Computed values

crystal	space group	case	theory	remark	result
SnSi4C5	I-4m2, no. 119	v(C)^0 (site 1 of 3), 50-atom cell	PBE	-	avg. 1NN radial relaxation around the defect (+ outward, − inward) 0.002 Å; maximum displacement of a host atom from its unrelaxed position 0.085 Å
GaSc5N6	C2/m, no. 12	(100) slab, 20.3 Å film	PBE	-	E_vac − E_VBM 3.52 eV
TaTiRu2	P4/mmm	(110) surface, 6.5 Å film	PBEsol	-	computed band gap 0.00 eV
W3TaS8	-	atomically thin sheet	PBE	-	E_form -0.88 eV per atom
SnTiS2Se2	P3m1, no. 156	-	PBE+D3(BJ)	-	cell length a 3.586 Å; length of lattice vector c 11.85 Å
PbSn2S3	P-3m1, no. 164	(10-10) slab, 7.2 Å film	PBEsol	-	E_vac − E_VBM 4.87 eV
D011 nickel trialuminide	-	-	PBEsol	-	mean density of states in a window of roughly ±0.4 eV centred on EF 0.282 states/eV per atom
titanium monosilicide	Cmmm, no. 65	(100) slab, 9.1 Å film	PBE	-	WF 3.89 eV
Ge3Sn2Si3	Cm	-	GFN1-xTB (tight binding)	-	atomic volume 26.3 A^3/atom
MoW2Si6	C222, no. 21	(001) slab, 6.6 Å film	r²SCAN+rVV10	doubtful: it includes the strain energy of another functional's geometry	γ_surf 2.44 J/m^2
Al2PAs	Cm, no. 8	(010) slab, 6.0 Å film	PBE+D3	-	electron affinity χ 4.95 eV
CaSrO2	P-6m2, no. 187	(11-20) slab, 6.8 Å film	PBE	-	E_vac − E_VBM 2.12 eV